AlH(CH3) on Al-terminated Al3Ti(110) with 17.1 preadsorbed Al atoms per nm², 1.4 nm² surface supercell by RPBE//rev-vdW-DF2 (remark: the same calculation in rev-vdW-DF2 missed its lab check on clean surfaces) -> energy of formation from Al(s) and CH4(g) 0.58 eV, ΔE_ads relative to the clean surface (positive = weaker adsorption) 0.43 eV
B4 ZnO, V_O–In_Zn pair, μ_tot(q = +3) = 0 μB, μ_tot(q = +2) = 1 μB, q = +3 in a metastable atomic configuration by r2SCAN (remark: one charge is never the lowest (negative U); the pair isn't bound at some charges; one charge would lose its carrier to a band; such energies were too low in their lab check) -> photon energy of vertical emission on electron capture at charge +3, if radiative 0.59 eV, Franck-Condon photoionization energy for hole release from charge +3 0.67 eV
single In adatom on the W(211) surface by transition-state theory on PBEsol (remark: the same calculation in r2SCAN+rVV10 missed its lab check on barriers) -> hopping rate per path in the easiest direction at 25 °C 5.7e+07 s⁻¹, hopping rate per path in the easiest direction at 100 °C 4.5e+08 s⁻¹, hopping rate per path in the easiest direction at 250 °C 4.8e+09 s⁻¹, hopping rate per path in the easiest direction at 400 °C 1.8e+10 s⁻¹
amorphous 2:1:2 indium-gallium-zinc oxide, O atom (bonded to 2 In, 1 Ga and 1 Zn; 3.22 Å from the defect) at an O vacancy (charge +2; the missing O was bonded to 1 In, 1 Ga and 2 Zn; nearest metals Ga at 2.1 Å, Zn at 2.4 Å, In at 2.6 Å, Zn at 2.8 Å and In at 3.1 Å) by LAK on r²SCAN geometries (remark: such values missed their lab check; a learned potential made the glass; includes a lasting rearrangement of the glass; the sign means little, as η is near 1) -> C_Q(¹⁷O) -1.49 MHz
pristine Si(100) in the p(2×2) asymmetric-dimer structure, one impact of a neutral 35 eV Ar atom, normally incident, offset 0.1 Å from the centre of the widest interatomic gap at the top, straight-line path 2.00 Å from one Si 1.4 Å below the top and 0.10 Å from a second Si 2.7 Å below the top, Ts = 0 K, depth positive into the host from its highest atom, negative above by r²SCAN molecular dynamics (remark: one trajectory, not a mean) -> rise in potential energy 31.1 fs into the simulation 17.90 eV, rise in potential energy 38.8 fs into the simulation 11.18 eV, rise in potential energy 201.2 fs into the simulation 16.33 eV, rise in potential energy 369.2 fs into the simulation 13.11 eV, rise in potential energy 528.2 fs into the simulation 11.53 eV, rise in potential energy 651.2 fs into the simulation 10.62 eV
bare Mo(110), band of the in-plane vibration of H bonded to three Mo (mixed with the up-and-down vibration of H bonded to three Mo; the higher in wavenumber of 2 such; one mode per cell) at the reacting site after the step H2O → OH* + H* (H2O dissociates at a bond to H), 1.1 nm² cell by PBEsol (remark: such values missed their lab check in r2SCAN+rVV10; the product may have lower forms) -> harmonic wavenumber 819 cm-1
(101)-oriented alpha-cristobalite SiO2 with a silanol number of 4.9 OH/nm2 (all single silanols), reaction O-SnCl3* + NH3 → O-SnCl2(NH2)* + HCl (co-reactant's ligand exchange; following O-H* + SnCl4 → O-SnCl3* + HCl; the grafted Sn is bonded to one O of the surface), 1.63 nm² surface cell by r²SCAN+rVV10 -> new Sn-N bond length in the product 2.01 angstrom, new H-O bond length in the product 0.98 angstrom
Co(0001) (clean surface), C atom (bonded to 3 H and C) of intact adsorbed BuOH, adsorption density 1.19 nm⁻² by PBEsol ΔSCF on r²SCAN+rVV10 geometries (remark: its lab check passed, but had no case like this; the hole is probably overscreened in this small cell) -> C 1s core-level binding energy relative to EF (calibrated against one experimental peak) 284.67 eV
4H-SiC (space group P63mc, No. 186), C_i–Mg_Si pair, 4H polytype, charge +1, spin 1/2, on the quasi-cubic site of Si, about Cs symmetry, nucleus: Si with 4 C at 1.88 to 1.91 Å, 2.39 Å from the atom with the most spin by r²SCAN on HSE06 geometries -> spin density integrated over the atom's Voronoi cell 0.038 electrons
pre-reaction complex of the gas-phase ligand exchange WH2Br3 + BH3 → WH3Br2 + BH2Br, multiplicity = 2 by ωB97M-V//ωB97X-D3(BJ) (remark: not checked against measurements; strong spin-orbit coupling is left out) -> H − H(separated reactants) at 298 K -113.1 kJ/mol
ZrSiO4 (space group I41/amd), Pd on Si's site, with the pure elements as reservoirs by rev-vdW-DF2 with HSE06 band edges (remark: not converged with the cell's size; not checked against measurements) -> defect formation enthalpy with the Fermi energy at midgap 10.11 eV, thermodynamically stable charge state at EF = E_VBM + Eg/2 -1 e
amorphous InGaZnO4 with 6.9 OH/nm², band of the Ga-O stretch of O bonded to Al, Ga and In (mixed with the Al-O stretch of O bonded to Al, Ga and In; skeletal bend at In bonded to five O; one mode per cell) at the reacting site after the step O-H* + AlMe3 → O-AlMe2* + CH4, 1.2 nm² supercell by PBEsol (remark: such values missed their lab check in r2SCAN+rVV10; one small patch, and a learned potential made the glass; the product may have lower forms) -> harmonic wavenumber 750 cm-1